With Meep, on PBEsol, we obtain for SnInPt₄Ir₂ (space group P4/mmm, tetragonal) (gap: HSE06) a two-pitch best-focus delta of the mask of 5.8 nm and a dense-line contrast of the mask of 97.7 %.